{"compound": "Sr4TiMo3O12", "space_group": "P4/mmm", "system": "wavelength: 633, thickness: 10", "method": "r2SCAN, from the optical spectrum", "plasma energy of the free electrons [eV]": 2.07}
{"compound": "Ba3SrGa3Al3O12Te", "space_group": "P1", "method": "r2SCAN meta-GGA", "volume [Å³/atom]": 20}